## ordered Hf$_{0.5}$Zr$_{0.5}$O$_{2}$ in Pc, complex formed by O-site F and Hf-site Ti, polar orthorhombic phase, Hf and Zr in alternate (001) planes, charge -1, spin 1, on the O site with 2 Hf and 1 Zr at a mean 2.11 Å, about C1 symmetry, nucleus: O with 2 Zr at 2.11 to 2.18 Å, 1 Ti at 2.16 Å and 1 Hf at 2.17 Å, 2.16 Å from the atom with the most spin
r²SCAN on HSE06 geometries results
quadrupole coupling eQVzz/h of ¹⁷O: -1.15 MHz
net spin on the atom (in its Voronoi cell): 0.030 electrons

## W2N in I41/amd, free-standing 0.46 nm diameter [100] nanowire, 6 atoms per repeat, as W4N2
r2SCAN meta-GGA results
remark: not checked against measurements; magnetic here, unlike the bulk, perhaps spuriously
excess energy over the bulk crystal (0 K): 1.728 eV/atom
excess energy per nominal surface area (0 K): 2.65 J/m²

## bare Pt(111), surface Pt atom (bonded to 9 Pt, and to O of the adsorbate; 0.1 Å above the adsorbate-free surface's top heavy atom; one of 3 alike) beside intact adsorbed RuO4, coverage 0.94 per nm²
r²SCAN+rVV10 results
shortest bond length Pt-Pt: 2.76 Å
longest bond length Pt-Pt: 2.87 Å
bond length Pt-O (to the adsorbate): 2.02 Å

## Ge(100)-2×1 with the dangling bond of every dimer atom saturated by one Cl, etch step (*Ge)2GeCl2 + H2O(g) → (*Ge)GeCl2(OH) + *GeH (H2O breaking the Ge-Ge back bond; once the site has reacted with 1 Cl2), periodic slab with a lateral area of 1.28 nm²
HSE06-D3(BJ)//r²SCAN+rVV10 with a ωB97M-V cluster correction results
remark: r2SCAN+rVV10 missed its lab check on barriers; a higher saddle may lie on the way; includes the strain of a crowded layer; the saddle covers only a later part of the step
activation barrier (from the adsorbed state): 0.71 eV
transition-state energy (relative to the separated reactants): 0.32 eV
overall barrier (largest rise from any state to a later one): 0.71 eV